First-principles data

According to DD-PBE0 on HSE06 geometries, a Rh substitutional on Sn in rutile SnO₂ (P4₂/mnm, tetragonal) (charge +1, spin 1, about D2h symmetry, nucleus: Sn with 6 O at 2.05 to 2.10 Å, 3.2 Å from the atom with the most spin, mean of 2 alike) has a spin-up minus spin-down electron count in the atom's Voronoi cell of -0.003 electrons. According to HSE06 hybrid DFT, a defect pair of a N substitutional on O and a La substitutional on Hf in HfZrO₄ (Pc, monoclinic) (polar orthorhombic phase, Hf and Zr in alternate (001) planes, charge +1, spin 1/2, on the O site with 2 Hf and 2 Zr at a mean 2.19 Å, about C1 symmetry, nucleus: La with 7 O at 2.27 to 2.77 Å and 1 N at 2.64 Å, part of the defect, 2.64 Å from the atom with the most spin) (remark: this charge is never the stable one) has a spin-up minus spin-down electron count in the atom's Voronoi cell of 0.003 electrons, a d-orbital spin population in the atom's PAW sphere of 0.001 electrons and a f-projected spin magnetization within the atom's PAW sphere of 0.001 electrons. At the HSE06 hybrid DFT level, a defect pair of a La substitutional on Hf and a F substitutional on O in HfO₂ (Pca2₁, orthorhombic) (charge -1, spin 1/2, on the O site with 3 Hf at a mean 2.10 Å, about C1 symmetry, nucleus: Hf with 7 O at 2.05 to 2.25 Å, 3.14 Å from the atom with the most spin) (remark: this charge is never the stable one; the electron may be partly the host's own) shows a spin-up minus spin-down electron count in the atom's Voronoi cell of 0.222 electrons, a s-projected spin magnetization within the atom's PAW sphere of 0.001 electrons, a spin-up minus spin-down p occupation in the atom's PAW sphere of 0.004 electrons and a d-orbital spin population in the atom's PAW sphere of 0.171 electrons. At the PBEsol on HSE06 geometries level, a vanadium substitutional on Ti in anatase (TiO₂) (charge 0, spin 1/2, about Cs symmetry, nucleus: V with 6 O at 1.77 to 2.08 Å, part of the defect and with the most spin) shows a spin-up minus spin-down electron count in the atom's Voronoi cell of 0.793 electrons. At the r2SCAN on HSE06 geometries level, a defect pair of a substitutional N dopant and a substitutional As dopant in cubic diamond (C) (charge +1, spin 1/2, about Cs symmetry, nucleus: C with 4 C at 1.53 to 1.55 Å, 2.33 Å from the atom with the most spin, mean of 2 alike) shows a spin-up minus spin-down electron count in the atom's Voronoi cell of 0.035 electrons. According to HSE06 hybrid DFT, a defect pair of a F interstitial defect and a W substitutional on In in InGaZnO₄ (P2/m, monoclinic) (Ga and Zn ordered in rows, charge +1, spin 1/2, on the In site with 6 O at a mean 2.19 Å, about Cs symmetry, nucleus: F with 2 In at 2.19 Å, 3 O at 2.21 to 2.46 Å and 1 Ga at 2.33 Å, part of the defect, 3.52 Å from the atom with the most spin) (remark: sensitive to the k-mesh) has a spin-up minus spin-down electron count in the atom's Voronoi cell of -0.002 electrons and a spin-up minus spin-down p occupation in the atom's PAW sphere of -0.002 electrons. According to HSE06 hybrid DFT, a defect pair of a Na interstitial defect and a substitutional Pt dopant in Si-I (charge 0, spin 1/2, about C1 symmetry, nucleus: Pt with 4 Si at 2.32 to 2.38 Å and 1 Na at 2.67 Å, part of the defect and with the most spin) (remark: the ground state is unsure) has a spin-up minus spin-down electron count in the atom's Voronoi cell of 0.211 electrons, a s-projected spin magnetization within the atom's PAW sphere of -0.001 electrons, a spin-up minus spin-down p occupation in the atom's PAW sphere of 0.027 electrons and a d-orbital spin population in the atom's PAW sphere of 0.058 electrons. According to DD-PBE0 on HSE06 geometries, a Si monovacancy in HfSiO₄ (I4₁/amd, tetragonal) (charge +2, spin 2, about Cs symmetry, nucleus: Si with 5 O at 1.65 to 1.86 Å, part of the defect, 3.28 Å from the atom with the most spin) (remark: a lower, rearranged state exists; the state is in doubt) has a spin-up minus spin-down electron count in the atom's Voronoi cell of -0.025 electrons. According to DD-PBE0 on HSE06 geometries, a defect pair of a Hf substitutional on Al and a Ge substitutional on Al in w-AlN (charge -1, spin 1/2, about Cs symmetry, nucleus: Hf with 4 N at 2.00 to 2.23 Å and 1 Ge at 2.59 Å, part of the defect and with the most spin) has a spin-up minus spin-down electron count in the atom's Voronoi cell of 0.366 electrons. At the DD-PBE0 on HSE06 geometries level, W on Ge's site in diamond-cubic Ge (Fd-3m) (at the measured lattice, charge -1, spin 1/2, about D2d symmetry, nucleus: Ge with 4 Ge at 2.45 Å, 6.18 Å from the atom with the most spin, mean of 8 alike) shows a spin-up minus spin-down electron count in the atom's Voronoi cell of -0.001 electrons. According to r2SCAN on HSE06 geometries, Be on Si's site next to interstitial F in 4H-SiC (P63mc) (4H polytype, charge 0, spin 1/2, on the hexagonal site of Si, about Cs symmetry, nucleus: C with 4 Si at 1.88 to 1.89 Å, 2.87 Å from the atom with the most spin, mean of 2 alike) has a spin-up minus spin-down electron count in the atom's Voronoi cell of 0.037 electrons. At the HSE06 hybrid DFT level, a defect pair of a La substitutional on Zr and a Hf substitutional on Zr in monoclinic ZrO₂ (charge 0, spin 1/2, about C1 symmetry, nucleus: La with 7 O at 2.25 to 2.45 Å, part of the defect, 2.38 Å from the atom with the most spin) (remark: a lower, rearranged state exists) shows a spin-up minus spin-down electron count in the atom's Voronoi cell of 0.021 electrons, a s-projected spin magnetization within the atom's PAW sphere of 0.003 electrons, a spin-up minus spin-down p occupation in the atom's PAW sphere of 0.014 electrons, a d-orbital spin population in the atom's PAW sphere of 0.003 electrons and a f-projected spin magnetization within the atom's PAW sphere of 0.003 electrons. According to r2SCAN on HSE06 geometries, a Mn substitutional on La in A-La₂O₃ (charge -1, spin 5/2, about C3v symmetry, nucleus: La with 7 O at 2.35 to 2.81 Å, 5.52 Å from the atom with the most spin) has a spin-up minus spin-down electron count in the atom's Voronoi cell of 0.003 electrons. According to HSE06 hybrid DFT, a defect pair of a Zr substitutional on Y and a F substitutional on O in cubic Y₂O₃ (Ia-3, cubic) (charge +1, spin 1/2, on the Y site with 6 O at a mean 2.28 Å, about C1 symmetry, nucleus: F with 3 Y at 2.29 to 2.42 Å, part of the defect, 2.81 Å from the atom with the most spin) has a spin-up minus spin-down electron count in the atom's Voronoi cell of 0.021 electrons, a s-projected spin magnetization within the atom's PAW sphere of 0.001 electrons and a spin-up minus spin-down p occupation in the atom's PAW sphere of 0.005 electrons. At the DD-PBE0 on HSE06 geometries level, P on Ge's site next to P on Si's site in zinc-blende SiGe (F-43m) (an ordered alloy, charge +1, spin 1/2, about C3v symmetry, nucleus: Si with 1 P at 2.30 Å and 3 Ge at 2.40 to 2.42 Å, 4.03 Å from the atom with the most spin, mean of 3 alike) shows a spin-up minus spin-down electron count in the atom's Voronoi cell of 0.021 electrons. According to r2SCAN on HSE06 geometries, an Au substitutional on Ga in cubic GaP (charge -1, spin 1/2, about Cs symmetry, nucleus: P with 4 Ga at 2.36 to 2.38 Å, 3.85 Å from the atom with the most spin, mean of 2 alike) has a spin-up minus spin-down electron count in the atom's Voronoi cell of 0.034 electrons. According to HSE06 hybrid DFT, a defect pair of a Si substitutional on In and a P antisite on the In site in zinc-blende InP (F-43m, cubic) (charge +2, spin 1/2, about Cs symmetry, nucleus: P with 1 P at 2.25 Å and 3 In at 2.63 to 2.66 Å, 4.29 Å from the atom with the most spin) has a spin-up minus spin-down electron count in the atom's Voronoi cell of 0.072 electrons, a s-projected spin magnetization within the atom's PAW sphere of 0.004 electrons, a spin-up minus spin-down p occupation in the atom's PAW sphere of 0.030 electrons and a d-orbital spin population in the atom's PAW sphere of 0.003 electrons. According to r2SCAN on HSE06 geometries, a defect pair of a Zr substitutional on Si and a C substitutional on Si in alpha-quartz SiO₂ (P3₂21, trigonal) (charge +1, spin 1/2, about C1 symmetry, nucleus: Si with 4 O at 1.61 to 1.62 Å, 3.91 Å from the atom with the most spin) has a spin-up minus spin-down electron count in the atom's Voronoi cell of 0.000 electrons. According to r2SCAN on HSE06 geometries, a defect pair of an As monovacancy and a Si substitutional on As in zinc-blende GaAs (F-43m, cubic) (charge +1, spin 1/2, about Cs symmetry, nucleus: Si with 4 Ga at 2.35 to 2.42 Å, part of the defect, 6.15 Å from the atom with the most spin) (remark: this charge is never the stable one) has a spin-up minus spin-down electron count in the atom's Voronoi cell of 0.002 electrons.